## BaPt₂Zn₄ [P4₂/mnm], Ir-for-Pt substitution, 1/8 substitution
r²SCAN results
substitution energy: 1.1 eV

## CdHg2Zn5S8 [P3m1], Se substituting for S (site 5 of 8), 1 in 24
MS-B86bl results
remark: doubtful: it includes the strain energy of another functional's geometry
substitution energy: 0.1 eV

## Zr2TiGeO8 [Cmmm], P substituting for O (next to 1 Ge and 2 Zr), 1 in 32
HSE results
substitution energy: 7.4 eV

## As₂MoTa [P3̄m1], Ti-for-Mo substitution, 1/9 substitution
GGA-PBEsol results
substitution energy: -1.7 eV

## Hf₃Se₄Te₄Ti [P3m1], Ta-for-Hf substitution (next to 3 Se and 3 Te), 1/9 substitution
LDA results
remark: doubtful: it includes the strain energy of another functional's geometry
substitution energy: 1.6 eV

## 2H-tungsten(IV) sulfide [P6₃/mmc], Au-for-W substitution, 1/8 substitution
vdW-DF-C09 results
remark: doubtful
substitution energy: 6.6 eV

## CdSeTeZn [I2₁2₁2₁], Sb-for-Zn substitution, 1/8 substitution
GGA-PBEsol results
substitution energy: 2.5 eV

## Hf3VIr12 [P4/mmm], Au substituting for Ir (site 2 of 5), 1 in 24
mBEEF results
remark: doubtful: it includes the strain energy of another functional's geometry
substitution energy: 1.2 eV

## zinc aluminum telluride (ZnAl₂Te₄) [P4̄2m], Ni-for-Al substitution, 1/8 substitution
r²SCAN results
substitution energy: 2.1 eV

## Zr4Ru7Si6 [Im-3m], Ta substituting for Zr, 1 in 8
GGA-PBEsol results
substitution energy: 1.2 eV

## tetragonal scheelite bismuth vanadium tetraoxide, Nb-for-Bi substitution, 1/4 substitution
GGA-PBEsol results
substitution energy: -1.8 eV

## CRhTa₂ [R3̄m], vanadium-for-Ta substitution, 1/14 substitution
GGA-PBEsol results
substitution energy: 0.2 eV